{"formula": "PbSbO2Br", "sg": "P21/m", "xc": "PBEsol", "ΔE_f [eV/atom]": -1.26}
{"formula": "Pd₃Ni₃CuAu₂In₃", "sg": "P1̄, no. 2", "xc": "SevenNet-0 (machine-learned potential)", "remark": "doubtful: it relaxed to a cell whose proportions differ from the given one's by over 8%", "ΔE_f [eV/atom]": -0.22}
{"formula": "AuAgS4", "sg": "P2/c", "xc": "PET-OMAD-S (machine-learned potential)", "ΔE_f [eV/atom]": -0.05}
{"formula": "CuAlTe2", "sg": "I-42d", "xc": "PBEsol", "ΔE_f [eV/atom]": -0.29}
{"formula": "WNi₃Ga₂ intermetallic", "sg": "P4/mmm, no. 123", "xc": "MS0", "ΔE_f [eV/atom]": -0.24}
{"formula": "TiMoAuAl intermetallic", "sg": "Pmmm, no. 47", "xc": "vdW-DF3-opt1", "remark": "doubtful: it includes the strain energy of another functional's geometry", "ΔE_f [eV/atom]": -0.40}
{"formula": "Au₂CdSiSe₂Te₂", "sg": "Fmm2, no. 42", "xc": "LDA", "ΔE_f [eV/atom]": -0.10}
{"formula": "Ge5Si3", "sg": "P-43m", "xc": "r2SCAN", "ΔE_f [eV/atom]": 0.01}
{"formula": "CsRbCdMg₂O₄", "sg": "Cm, no. 8", "xc": "r2SCAN", "ΔE_f [eV/atom]": -1.91}
{"formula": "lanthanum scandium oxide", "sg": "R3̄, no. 148", "xc": "WC", "ΔE_f [eV/atom]": -3.58}
{"formula": "Sr₂CaCo₃Si₆ (strontium calcium cobalt silicide)", "sg": "C2/m, no. 12", "xc": "r2SCAN", "ΔE_f [eV/atom]": -0.46}
{"formula": "Pb₂AlTaO₆ (lead aluminum tantalum oxide)", "sg": "Fm3̄m, no. 225", "xc": "SevenNet-l3i5 (machine-learned potential)", "ΔE_f [eV/atom]": -2.21}
{"formula": "TiRu₃ intermetallic", "sg": "Pm3̄m, no. 221", "xc": "r2SCAN", "ΔE_f [eV/atom]": -0.21}
{"formula": "V2H", "sg": "C222", "xc": "RPA@r2SCAN", "ΔE_f [eV/atom]": -0.15}
{"formula": "TiCuAg intermetallic", "sg": "P6₃/mmc, no. 194", "xc": "HSE06", "ΔE_f [eV/atom]": 0.09}
{"formula": "Na2TeBr3Cl3", "sg": "Cm", "xc": "PBEsol", "ΔE_f [eV/atom]": -1.09}